DFT results

## P63/mmc Ti(10-11) deposited on R3m MoS2(0001)
r²SCAN+rVV10 with HSE06 band edges results
remark: this method failed a lab check: a barrier's change between two metals on one substrate
n-type Schottky barrier height: 0.676 eV
p-type Schottky barrier height: 0.735 eV
measured: Ti on MoS2: Schottky barrier for electrons = 50 meV (few-layer, n-type, at flatband voltage, approximate, temperature-dependent transistor measurements)

## film of V3Si on InAs(001)
r²SCAN with HSE06 band edges results
remark: this method failed a lab check: a barrier's change between two contacts on one III–V crystal; this method failed a lab check: a barrier's change between two nitrides or other such compounds on Si or Ge
n-type Schottky barrier height: -0.261 eV
p-type Schottky barrier height: 0.510 eV

## Pm-3m RuAl(110) deposited on Fm-3m RbI(110)
r²SCAN+rVV10 with HSE06 band edges results
remark: this method failed a lab check: a barrier's change between two metals on one substrate
n-type Schottky barrier height: 1.40 eV
p-type Schottky barrier height: 3.21 eV

## Im-3m Fe(100) deposited on Fm-3m K2Te(111), coincidence cell 2
r²SCAN+rVV10 with HSE06 band edges results
remark: this method failed a lab check: a barrier's change between two metals on one substrate
n-type Schottky barrier height: 0.0944 eV
p-type Schottky barrier height: 2.69 eV

## P63mc Ru7B3(0001) deposited on R-3m CdCl2(0001)
r²SCAN+rVV10 with HSE06 band edges results
remark: this method failed a lab check: a barrier's change between two metals on one substrate
n-type Schottky barrier height: 0.174 eV
p-type Schottky barrier height: 4.69 eV

## P63/m Nb3Te4(10-10) deposited on P4/nmm WO3(001)
r²SCAN+rVV10 with HSE06 band edges results
remark: this method failed a lab check: a barrier's change between two metals on one substrate
n-type Schottky barrier height: -0.570 eV
p-type Schottky barrier height: 2.23 eV

## film of Ti2AlC on CdS(0001)
r²SCAN with HSE06 band edges results
remark: this method failed a lab check: a barrier's change between two contacts on one III–V crystal; this method failed a lab check: a barrier's change between two nitrides or other such compounds on Si or Ge
n-type Schottky barrier height: -0.0956 eV
p-type Schottky barrier height: 2.26 eV

## Pm-3n W(100) deposited on Fm-3m MgS(100), coincidence cell 2
r²SCAN+rVV10 with HSE06 band edges results
remark: this method failed a lab check: a barrier's change between two metals on one substrate
n-type Schottky barrier height: 0.952 eV
p-type Schottky barrier height: 2.88 eV

## Fm-3m Pt(111) deposited on Pnma P2O5(100)
r²SCAN+rVV10 with HSE06 band edges results
remark: this method failed a lab check: a barrier's change between two metals on one substrate
n-type Schottky barrier height: 1.91 eV
p-type Schottky barrier height: 5.70 eV

## Fm-3m YB12(110) deposited on F-43m ZnS(110)
r²SCAN+rVV10 with HSE06 band edges results
remark: this method failed a lab check: a barrier's change between two metals on one substrate
n-type Schottky barrier height: 0.534 eV
p-type Schottky barrier height: 2.87 eV

## YPO4(100) covered by Mo(110)
r²SCAN+rVV10 with HSE06 band edges results
n-type Schottky barrier height: 3.34 eV

## I41/amd Mo2N(001) deposited on P42/mnm GeO2(110), coincidence cell 2
r²SCAN+rVV10 with HSE06 band edges results
remark: this method failed a lab check: a barrier's change between two metals on one substrate
n-type Schottky barrier height: 1.24 eV
p-type Schottky barrier height: 2.51 eV

## Fm-3m Cu(110) deposited on Pm-3m BaZrO3(100), coincidence cell 3
r²SCAN+rVV10 with HSE06 band edges results
remark: this method failed a lab check: a barrier's change between two metals on one substrate
n-type Schottky barrier height: 1.23 eV
p-type Schottky barrier height: 3.45 eV

## Fm-3m Co(111) on P63/mmc BN(0001), fit 2
r²SCAN+rVV10 with HSE06 band edges results
remark: this method failed a lab check: a barrier's change between two metals on one substrate
n-type Schottky barrier height: 2.73 eV
p-type Schottky barrier height: 2.79 eV

## 1L InSe in contact with Mg(0001)
r²SCAN+rVV10 with HSE06 band edges results
remark: the sheet didn't stay whole; this method failed a lab check: a barrier's change between two contacts, against spectra
n-type Schottky barrier height: 0.351 eV
p-type Schottky barrier height: 2.06 eV

## film of Gd on GaP(110)
r²SCAN with HSE06 band edges results
remark: this method failed a lab check: a barrier's change between two contacts on one III–V crystal; this method failed a lab check: a barrier's change between two nitrides or other such compounds on Si or Ge; 4f levels left out
n-type Schottky barrier height: 0.987 eV
p-type Schottky barrier height: 1.25 eV